bixbyite indium oxide (#206), nitrogen interstitial defect, charge +3, C2 symmetry, local vibrational mode: the highest of 3 / r2SCAN meta-GGA (remark: its lab check passed, but had no case like this) / harmonic frequency ω 1246 cm^-1 / harmonic vibrational frequency with the defect's ¹⁴N replaced by ¹⁵N 1224 cm^-1
1,3-dimethylimidazol-2-ylidene adsorbed on bare θ-TaN(0001), ending in Ta, coverage 1.12 per nm², intact / rev-vdW-DF2 (remark: the same calculation in r2SCAN+rVV10 missed its lab check; the surface is metastable, as it has a lower form) / ΔE_ads (negative means binding) -4.60 eV
Mo(CO)6 on OH/H-terminated Si(100)-(2×1), one of each per dimer, with the OH groups all on one side of the dimer row, coverage 0.85 per nm², intact / rev-vdW-DF2//r2SCAN+rVV10 (remark: not checked against measurements) / ΔE_ads (negative means binding) -0.39 eV
V3Zn2N (#213), r2SCAN structure / LAK + Boltzmann transport with a constant mean free path (remark: not checked against measurements) / transverse orbital magnetoresistance Δρ/ρ at Bλ = 100 T nm (averaged over three axes) 4.5 % / transverse orbital magnetoresistance Δρ/ρ at Bλ = 1000 T nm (averaged over three axes) 120 % / longitudinal orbital magnetoresistance Δρ/ρ at Bℓ = 100 T nm, averaged over three axes 2.7 % / longitudinal orbital magnetoresistance Δρ/ρ at Bℓ = 1000 T nm, averaged over three axes 43 %
(101)-oriented alpha-cristobalite SiO2 with 4.9 surface NH2 sites per nm², band of the scissor of NH2 bonded to Hf and Si (one mode per cell) at the reacting site after the step N-H* + Hf(NEtMe)4 → N-Hf(NEtMe)3* + HNEtMe, 1.6 nm² cell / r2SCAN+rVV10 (remark: such values missed their lab check in r2SCAN+rVV10; one of several forms of this termination; the product may have lower forms) / harmonic frequency ω 1602 cm^-1 / harmonic vibrational frequency upon H-to-D isotopic substitution 1192 cm^-1
layer of N adatoms on the (111) surface of Mo, 1.2 nm² cell / rev-vdW-DF2 (remark: the surface itself rearranges) / E_form per adsorbate (mean, 8.3 nm⁻², N2(g) reference) -1.50 eV / E_form per adsorbate (mean, 11.6 nm⁻², N2(g) reference) -1.34 eV / E_form per adsorbate (mean, 14.1 nm⁻², N2(g) reference) -1.21 eV / E_form per adsorbate (mean, 17.5 nm⁻², N2(g) reference) -0.95 eV / E_form per adsorbate (mean, 19.1 nm⁻², N2(g) reference) -0.85 eV / E_form per adsorbate (mean, 20.0 nm⁻², N2(g) reference) -0.81 eV
Pca2_1 Hf0.5Zr0.5O2 (001) slab in vacuum (6 cation layers), polar axis c, Hf and Zr in alternate planes, 1×2 cell, with 2 × (OH⁻ added on the positive face and H⁺ added on the negative face) per 53 Å² cell / r2SCAN on r2SCAN+rVV10 geometries (remark: not checked against measurements; rough, as the bare film leaves this phase) / reaction energy relative to the bare film per pair of charges added to the surfaces, with uptake of H2O (negative if favorable) -1.342 eV
amorphous HfO2 with 6.7×10¹⁴ OH/cm², reaction [C2F3O2]* + Hf(NMe2)4 → NMe2* + [C2F3O2]Hf(NMe2)3* (Hf(NMe2)4 = tetrakis(dimethylamido)hafnium) at a full inhibitor layer of CF3COOH (bound by CF3COOH + OH* → C2O2F3* + H2O; 4.2 per nm²), less one molecule per cell,, 1.19 nm² cell / HSE06-D3(BJ)//r2SCAN+rVV10 (remark: not checked against measurements; in the adsorbed product the ligand only bridges to the surface; one patch of a glass that a learned potential made) / energy change of reaction from isolated reactants to adsorbed products -0.42 eV
InGaZnO4 (amorphous, low density, 5.24 g/cm³), O atom (bonded to 2 In and 1 Zn; 3.15 Å from the defect) at interstitial H (charge -1; as H on metal; nearest metals In at 1.9 Å, In at 2.1 Å, Ga at 3.1 Å, Zn at 3.3 Å and Zn at 3.5 Å) / r2SCAN meta-GGA (remark: not checked against measurements; a learned potential made the glass; usually not the lowest form at this charge; without the cell's charged background, about 0.2 eV higher per unit of positive charge; with the core hole its sign may differ) / O 1s XPS binding energy shift (initial-state approximation) referenced to the mean of all O sites in the defect-free film -0.14 eV / change in the atom's initial-state O 1s binding energy on introducing the defect -0.35 eV
bulk NiCl2 (R-3m), etch reaction NiCl2(s) + 2 PF3(g) → NiCl2(PF3)2(g) / rev-vdW-DF2//r2SCAN+rVV10 (remark: only r2SCAN+rVV10 has a lab check's verdict) / overall reaction energy, normalised to the number of atoms removed 0.17 eV
clean ruthenium (0001) surface, dicarbonyl(methylcyclopentadienyl)(nitrosyl)molybdenum adsorbed, 1.01 nm² cell / r2SCAN+rVV10 / molecular adsorption energy, E(surface + molecule) − E(surface) − E(molecule) -5.00 eV
gas-phase dissociative ionization e⁻ + Ta(NtBu) → Ta + NtBu⁺ (rearranged) + 2 e⁻ / PBE0-D3(BJ)//ωB97X-D3(BJ) (remark: not checked against measurements; an atom's spin-orbit lowering may be too small) / Eth (thermochemical, 0 K) 11.61 eV
Σ31 (651)[-111] symmetric tilt grain boundary in fcc Rh / RPBE (remark: the same calculation in r2SCAN missed its lab check) / EGB 1.284 J/m²
bare Cu(111), bis(cyclopentadienyl)ruthenium adsorbed on a full inhibitor layer of pyridine (bound by pyridine → C5H4N* + ½ H2; 4.7 per nm²), less one molecule per cell,, 1.48 nm² cell / r2SCAN+rVV10 (remark: not checked against measurements) / molecular adsorption energy, E(surface + molecule) − E(surface) − E(molecule) -0.71 eV
Ta (Im-3m), free-standing 0.98 nm diameter [111] nanowire, 12 atoms per repeat, 300 K, current along the wire / PBEsol on rescaled r2SCAN geometries (remark: not checked against measurements; functionals differ widely on its moments) / ballistic conductance 13.1 G₀ / specific ballistic conductance Gb/A 1.36 ×10¹⁵ S/m² / per-area ballistic conductance ratio (G/A)/(G/A)_bulk 0.753 / σ/σ_bulk in the constant relaxation time approximation with τ = τ_bulk 0.463
the gas-phase dissociation SeO2Cl2 → SeOCl2 + O / ωB97M-V//ωB97X-D3(BJ) (remark: not checked against measurements) / bond dissociation energy at 0 K 2.13 eV